- NH₃ on clean Nb(110), coverage 0.81 per nm², intact: rev-vdW-DF2 (remark: the same calculation in r2SCAN+rVV10 missed its lab check) electronic adsorption energy ΔE_ads, exothermic negative -0.99 eV
- near-interfacial H_i defect in an a-SiO₂/a-InGaZnO₄ stack, 4.0 Å into the amorphous InGaZnO4 from interface 2, bonded to 1 O at charge +1, bonded to 1 Ga at charge -1: HISS (remark: one site in one model; one charge is only metastable; its depth differs with its charge; the same calculation in HSE06 missed its lab check) defect level (+1/0) above EV of a-InGaZnO₄ 6.58 eV